First-principles data

| Crystal | System | Method | Remark | Result |
|---|---|---|---|---|
| H atom transfer from adsorbed CHCHCH to the Si-terminated Mo₅Si₃(110) surface, leaving CHCHC* | - | rev-vdW-DF2 | not checked against measurements | ΔEr (each adsorbed species calculated separately) 0.19 eV |
| glassy Y₂Si₂O₇ | reaction Si-O + HF → Si-F + H-O of one molecule with one Si-O bond, mean over 2 typical bonds | PBE0-D3(BJ) on r²SCAN+rVV10 geometries | the same calculation in r2SCAN+rVV10 missed its lab check on reaction energies; a learned potential made the glass; the search is unsure in glasses with a metal; many such bonds gave no path | reaction energy relative to the gas-phase molecule and the pristine glass (negative = exothermic) 0.46 eV |
| reaction HfH(cyclo[CCHCHCHCH])Cp(NH)Cl* → HfHCp(NH)Cl* + cyclo[CCHCHCHCH]* on Hf/N-terminated HfN(100) | - | r²SCAN+rVV10//rev-vdW-DF2 | this method puts whole depositions too far uphill | ΔEr (each adsorbed species calculated separately) 0.54 eV |
| pristine bixbyite Y₂O₃(111) | etch step (*Cl)2(*O)2(*OH)3YCl → the surface without it + YCl3(g) (YCl3 leaving; once the site has reacted with 3 HCl), 1.94 nm² cell | r²SCAN+rVV10 | not checked against measurements | reaction energy to separated products 5.58 eV; desorption energy E_des of the volatile product 3.88 eV |
| decomposition of SiH₃Cl* to SiH₂Cl* + H* over silicon-terminated tetragonal WSi₂(112) with preadsorbed oxygen (12.9 atoms/nm²) | 1.24 nm² cell | optB88-vdW//rev-vdW-DF2 | not checked against measurements; the surface itself rearranges; it may split as it lands; may include a further rebuilding of the surface | ΔEr (each adsorbed species calculated separately) -0.11 eV |
| reaction CO* → C* + O* on Al/Cu-terminated θ-CuAl2(101) | - | r²SCAN+rVV10//rev-vdW-DF2 | not checked against measurements; the surface itself rearranges | ΔEr (each adsorbed species calculated separately) -1.65 eV |
| Pt(111) clean surface | reaction Ta(NMe2)5 → Ta(NMe2)4* + NMe2* (dissociative adsorption), 1.07 nm² cell | r²SCAN+rVV10 | not checked against measurements; its electronic state is in doubt | energy of reaction, from isolated reactants to product -2.39 eV |
| amorphous SiO₂ (4.1 OH/nm²) | etch step (*O)2Si(OH)2 + HF(g) + NH3(g) → (*O)SiF(OH)2 + *OH + NH3(g) (HF breaking the Si-O back bond, with NH3 as the proton's relay), at a site where one Si atom starts bonded to O at 1.60, O at 1.63, O at 1.64, O at 1.64 Å, 1.45 nm² cell | RPBE//r²SCAN+rVV10 | not checked against measurements; one patch of a glass that a learned potential made; one site of one small amorphous model; the surface is metastable, as it has a lower form | ΔEr from isolated reactants to desorbed products -0.18 eV; best-site net reaction energy including product desorption, relative to the separated reactants -0.79 eV; ΔE_rxn (separated reactants → adsorbed products, before desorption) -0.50 eV |
| hydrogenated a-SiCN containing 21 atom % H (Si₄₆N₃₂C₂₆H₂₈ supercell) | reaction Si-N + H2 → Si-H + H-N of one molecule with one Si-N bond, at one 1.81 Å bond picked as typical, with the attacked Si bonded to 3 N and 1 C, and the leaving N to 3 Si at angles of 113° and 121° to the bond | rev-vdW-DF2 on r²SCAN+rVV10 geometries | the same calculation in r2SCAN+rVV10 missed its lab check on reaction energies; the glass is a bond-switching model; other bonds change too; this glass's gap and easiest reactions may be those of defects | reaction energy relative to the gas-phase molecule and the pristine glass (negative = exothermic) 1.23 eV |
| Mo(PF₃)₄* → Mo(PF₃)₃* + PF₃* on the Mo/Si-terminated tetragonal MoSi₂(110) surface | - | rev-vdW-DF2 | this method puts whole depositions too far uphill; a ligand is bound by another atom than usual | ΔEr (each adsorbed species calculated separately) -1.22 eV |
| hydrogen-passivated silicon (110) surface outside the reaction site | reaction I* + H* → HI(g) (recombinative desorption) at two top atoms that face each other across a trough (Si-I and Si-H), 1.25 nm² cell | HSE06-D3(BJ)//r²SCAN+rVV10 | not checked against measurements | reaction energy to the separated products 3.32 eV |
| the reaction HCHO* → CH2* + O* on N-terminated ε-TaN(10-11) | - | r²SCAN+rVV10//rev-vdW-DF2 | not checked against measurements | ΔEr (each adsorbed species calculated separately) -1.47 eV |